Simulation summary

Crystal; Symmetry; Case; Method; Remark; Result; observed
Ba3SbTe; P3m1; (0001) surface; r²SCAN+rVV10; -; γ_surf 0.25 J/m²; -
La2SiO5; P21/c; (010) surface; r2SCAN; -; γ_surf 0.89 J/m²; -
Ge2O5Sn; Pbam, #55; -; r2SCAN; -; "density ρ 6.14 g cm⁻³; formation energy ΔEcp relative to the most competing phases 184 meV/atom; atomisation energy per atom 4.69 eV/atom"; -
MgNiO4Si; Imma, #74; -; r²SCAN+U; -; "shear modulus of elasticity 108 GPa; Young's modulus (Y) 271 GPa"; -
Al3Li; I4/mmm, #139; -; r2SCAN; -; "shear modulus of elasticity 42 GPa; Young's modulus (Y) 104 GPa"; -
Li2Cu8Sn3; P-3m1; -; r²SCAN+rVV10; -; net magnetization 0.00 Bohr magnetons per atom; -
MoOF4; I4; -; r²SCAN+rVV10; -; heat of formation -2.63 eV/atom; MoOF4 (P21/c): formation enthalpy -1377 kJ/mol, or -2.379 eV/atom
HfLuN2; Fd-3m, #227; -; r2SCAN; -; heat of formation -2.03 eV/atom; -
Cs4Ge4O15Ta2; R-3m, #166; -; r2SCAN; -; mean atomic volume 18.2 Å3/atom; -
BiCu31O48; R3; -; r²SCAN+U; the magnetic order is undecided; net magnetization 0.00 Bohr magnetons per atom; -
Cs2HfO3; Cmce; (010) surface; r2SCAN; -; γ_surf 0.16 J/m²; -
N3Si2Ti4; P6_3/mmc, #194; -; r2SCAN; -; "density ρ 4.63 g cm⁻³; formation energy ΔEcp relative to the most competing phases 87 meV/atom; atomisation energy per atom 6.11 eV/atom; density of states at the Fermi level 0.44 per eV per atom"; -
P2Ru2Sr; I4/mmm, #139; (001) surface; PET-MAD, on structures that it relaxed and DFT didn't; on (001), next to P and Sr; "Ea(H2(g) dissociative adsorption, MLIP//MLIP) 0.95 eV; ETS for H2 dissociation (relaxed and evaluated with an ML potential) 0.95 eV; MLIP energy of adjacent coadsorbed H2 fragments (MLIP-relaxed structures) 0.91 eV"; -
RaBaCuScO3Te; P4mm; -; r²SCAN+rVV10; -; mean atomic volume 22.6 Å3/atom; -
SrSc34O5N30; I4/m; -; r2SCAN; -; "density ρ 4.38 g cm⁻³; formation energy ΔEcp relative to the most competing phases 31 meV/atom; atomisation energy per atom 6.57 eV/atom; density of states at the Fermi level 0.11 per eV per atom"; -
NaBaLaWO6; P21; -; r²SCAN+U; -; bulk modulus 91 GPa; -
B18ScTi8; P6/mmm, #191; -; r2SCAN; -; "density ρ 4.42 g cm⁻³; formation energy ΔEcp relative to the most competing phases 1 meV/atom; atomisation energy per atom 6.75 eV/atom; density of states at the Fermi level 0.10 per eV per atom"; -
ZrTi4N5; I4/m; -; r2SCAN; -; mean atomic volume 10.1 Å3/atom; -
BiCl3S4W2; P312, #149; -; r2SCAN; -; mean atomic volume 24.7 Å3/atom; -
AlFeO3; R-3, #148; -; r²SCAN+U; -; "shear modulus of elasticity 118 GPa; Young's modulus (Y) 303 GPa"; -
Ni11Fe2O14; P-1; (2-21) surface; r2SCAN; -; E_vac − E_VBM 4.74 eV; -
AgTa3; C2/m, #12; -; PBEsol; -; "shear modulus of elasticity 41 GPa; Young's modulus (Y) 115 GPa"; -
BLiMgN2; I-4m2, #119; -; r²SCAN+rVV10; -; heat of formation -1.09 eV/atom; -
Ba2Sr4Hf3O10S2; Cmce; -; HSE06; -; calculated VBM–CBM gap 3.92 eV; -